Crystal & Space group & Case & Theory & Remark & Result \\
\hline
NaLiNb2O6 & R3, rhombohedral & shear strain of +2.25% between the [0001] and [11-20] directions & PBE0 & - & calculated minimum direct band gap 5.271 eV \\
GeSi2N4 & Pm, monoclinic & -3% axial strain along [001] at fixed cross-section & GFN1-xTB (tight binding) & - & hole effective mass mh* harmonically averaged over directions 1.888 mₑ; energy difference ΔE with respect to the unstrained lattice 9.233 meV per atom; σ_uniaxial (tensile > 0) -8.401 GPa \\
CaCdSi2O6 & C2/c, monoclinic & - & LDA & - & volume per atom 12 Å³ per atom \\
Na2Au2TeSe & P4mm & at 1.5 GPa & PET-MAD-S 1.6 (machine-learned potential) & - & volume per atom 23 Å³ per atom \\
Ge2Sc2STe4 & Cm, monoclinic & - & PBEsol & - & hole effective mass mh* harmonically averaged over directions 0.287 mₑ \\
Sb2FeGaO6 & R3, rhombohedral & -3% (0001) biaxial strain & PBEsol & - & magnetic moment 0.5 μB per atom \\
SrGe2 (strontium digermanide) & P6/mmm, hexagonal & - & r2SCAN & - & DOS near EF (about ±0.2 eV) 0.422 states/eV per atom; average Fermi velocity 7.385 10⁵ m/s \\
Bi2FeAlO6 & R3 & +1.2% uniaxial strain along [1-100] & SevenNet-0 (machine-learned potential) & not the ground state & volume per atom 12 Å³ per atom \\
In2Cu & Fm-3m, cubic & -0.8% strain applied along the [001] axis & PET-OMat-S (machine-learned potential) & without LO-TO splitting & highest optical phonon frequency at Γ 141 cm-1 \\
SbBiSe2Te & R3m, rhombohedral & - & LDA & - & lowest optical phonon frequency at Γ (imaginary shown as negative) 50.52 cm-1 \\
Li4Tl3GaSe8 & R3m, rhombohedral & - & r2SCAN+D4 & - & calculated electronic band gap 0.0 eV \\
Ba2GaTaO6 & P4/mmm, tetragonal & - & MACE-MPA-0 (machine-learned potential) & - & elastic modulus C44 94.33 GPa \\